Within r2SCAN meta-GGA, In substituting for Sn (site 1 of 2) in SnSi3C2Ge2 in Pm (1 in 4) is found to have a lattice constant a of 6.295 Å, a lattice constant b of 3.570 Å, a lattice constant c of 12.07 Å, a mean distance from the doped site to its 3 nearest neighbours of 2.246 Å and a change in volume per atom of -0.047 %.
a MgPt5Zn4(1 1 0) slab in #123 (8.1 Å thick) was studied in WC, where its density of states within about 0.2 eV of the Fermi level equals 0.363 states/eV per atom.
Within DFT (PBEsol), Rb2HgGeSe4 in #82 is found to have a lowest optical phonon at the zone centre (negative if imaginary) of 16.00 cm⁻¹.
A neutral magnesium-on-silver antisite defect in BaMgAgGa in #160 (32-atom supercell, elemental reference states) was studied in r2SCAN+D3(BJ) (remark: doubtful: it includes the strain energy of another functional's geometry), where its defect formation energy equals 0.47 eV.
Within HISS, the (100) surface of Rh4InSn6 in I-42m (10.3 Å film) (remark: doubtful: it includes the strain energy of another functional's geometry) is found to have a surface energy of 1.40 J/m².
Within HSE06 hybrid DFT, MgY3Rh8 in #8 is found to have a density of states within about 0.4 eV of the Fermi level of 0.546 states/eV per atom.
Within r2SCAN+D3(BJ)-ATM, a neutral vacancy on the antimony sublattice in Mg3Pd4Sb in #166 (32-atom supercell, elemental reference states) is found to have a defect formation energy of 2.44 eV.
PuB2C in #166 was studied in HSE06 hybrid DFT, where its density of states within about 0.4 eV of the Fermi level equals 0.283 states/eV per atom, its spin polarisation near the Fermi level equals 41.84 % and its largest spin moment on one atom equals 4.476 μB.
Within DFT-LDA, Ca2CdI6 in #162 is found to have a calculated smallest direct gap of 2.350 eV.
Within DFT-LDA, LiCdPSe4 in #82 is found to have a calculated band gap of 1.89 eV.
A sheet of GeSSe in #25 (thickness 1 layer) was studied in HSE06+D3, where its mean distance to the nearest neighbour equals 2.282 Å, its height between the outermost atoms equals 2.909 Å, its lattice constant a equals 3.513 Å and its lattice constant b equals 3.623 Å.
Within DFT (PBEsol), a BeZn4Se3Te2(1 0 0) slab in #44 (6.1 Å thick) is found to have an electron affinity of 3.99 eV.